rev-vdW-DF2 predicts that an ordered monolayer of the phosphonic acid C8H19O3P (R-PO(OH)2 → RPO3H* + ½ H2, R = octyl) on bare (110)-oriented tungsten surface (grafting density 4.72 molecules/nm², 1 per simulation cell) (remark: this kind of calculation missed its lab check; such tilts were far too large) has a tilt of the tails from the surface normal of 35 degrees.
DFT (LDA) gives substoichiometric polar Pca2_1 HfO2 with uncompensated oxygen vacancies occupying 3.12% of the O sublattice (zero stress, Hf32O62 supercell, homogeneous switching with the polar and spacer layers exchanging roles) (remark: not checked against measurements) an energy of the reversed state relative to the start, with the dopants left in place of 11.9 meV per formula unit and a spontaneous polarization (half the charge switched along c) of 57.9 μC/cm².
ωB97M-V/SMD//B3LYP-D4 with 12 explicit outer waters predicts that aqueous [WO2(C2O4)(OH)(H2O)]⁻ (octahedral, singlet, ligand bound by 2 carboxyl O; ligand, in any protonation state: oxalate) (remark: a structure keeps a stray imaginary mode) has a total intrinsic atomic orbital charge on the outer waters of -0.05 e.
PBE0-D3(BJ)/SMD//B3LYP-D4 gives the aqueous reaction HF + H13FSi9 (SMILES F[Si]12[SiH2][SiH]3[SiH2][SiH]([SiH2][SiH]1[SiH2]3)[SiH2]2) → H14F2Si9 (SMILES F[Si]1(F)[SiH2][SiH]2[SiH2][SiH]([SiH3])[SiH2][SiH]1[SiH2]2) (non-ionized species at 1 mol·L⁻¹ in pure water, solvent not modeled explicitly) (remark: checked against only a few measurements; the continuum hydrates HF too weakly) a Gibbs energy of reaction at 25 °C of -83.6 kJ/mol.